First-principles data

## bare monoclinic HfO2(-111), surface Hf atom (bonded to 6 O, and to F of the adsorbate; 1.2 Å below the adsorbate-free surface's top heavy atom) beside intact adsorbed SF6, coverage 0.76 per nm²
HSE06 ΔSCF on r2SCAN+rVV10 geometries results
remark: its lab check passed, but had no case like this; its calibration, in a metal, may not carry over; less sure for a transition metal in a compound
Hf 4f7/2 binding energy (referenced to the vacuum level of the adsorbate-free surface, calibrated to one measured line): 21.86 eV

## α-cristobalite SiO2(101) with 4.9 single silanols per nm², Hf atom (in Br2H2HfN; bonded to N and 2 Br, and to 2 O of the surface) of the adsorbed product of the step O-HfBr3* + NH3 → O-HfBr2(NH2)* + HBr (earlier: HfBr4 binds at O-H and loses Br as HBr), coverage 0.61 per nm²
PBEsol ΔSCF on r2SCAN+rVV10 geometries results
remark: its lab check passed, but had no case like this; its calibration, in a metal, may not carry over; the product may have lower forms; less sure for a transition metal in a compound
Hf 4f7/2 binding energy (referenced to the vacuum level of the adsorbate-free surface, calibrated to one measured line): 22.51 eV